Computed values

Crystal, Space group, Theory, Distance to the next valence band [eV]
Na5 O16 W4 Y1, No. 88, r²SCAN, 0.00
C16H15FN2Pd, No. 15, r²SCAN+rVV10, 0.00
At2 Br1 Ti1, No. 38, r²SCAN+rVV10, 0.86
C6H2PO2F5, P21, r²SCAN+rVV10, 0.00
K2Mo2O7, P-1, r²SCAN, 0.01
Fr3 La1 Nb2 O8, No. 164, r²SCAN, 0.00
RbSb2Cl7, P-1, r²SCAN+rVV10, 0.01
O11 Tb2 Te4, No. 15, r²SCAN, 0.18
C7H4ONBr, No. 4, r²SCAN+rVV10, 0.00
As2 Ba6 Br3 Rh1, No. 12, r²SCAN+rVV10, 0.00
C24H32N6O2S4, P-1, r²SCAN+rVV10, 0.17
B2 Ba1 Ga2 O7, No. 155, r²SCAN, 0.00
K2PO2N, Cmcm, r²SCAN, 0.28
Bi2GeO5, Cmc21, r²SCAN, 0.26
In1 Sc1 Te3 Zn1, No. 63, r²SCAN+rVV10, 0.38
Li1 Pm2 Rb1 Se4, No. 63, r²SCAN+rVV10, 0.00
CsHgAsS3, P21/c, r²SCAN+rVV10, 0.00
Br6 Ca1 Cs1 Tm1, No. 149, r²SCAN+rVV10, 0.00
Sc2Se3, P-1, r²SCAN, 0.00
Cs1 K1 Se1, No. 62, r²SCAN+rVV10, 0.00
C15H12FN3O2, No. 2, r²SCAN+rVV10, 0.09
Mg3 N4 Sn1 Sr1, No. 8, r²SCAN, 0.07
C4 Ca1 O12 Zn3, No. 155, r²SCAN, 0.23
Cs3 O8 P2 Sm1, No. 164, r²SCAN, 0.00
K3 Se3 Si1, No. 12, r²SCAN+rVV10, 0.00
Au1 H5 K2, No. 107, r²SCAN, 2.41
Cl8 Pb2 Tl1 Y1, No. 10, r²SCAN+rVV10, 0.37
ErAc2ScO6, P21/c, r²SCAN, 0.00
Br8 Cd3 Cs2, No. 12, r²SCAN+rVV10, 0.08
Ca3 Ge4, No. 176, r²SCAN, 0.03
(H3O)Cl·5H2O, No. 57, r²SCAN+rVV10, 0.00
Ba2CaMg3F12, R-3m, r²SCAN, 0.00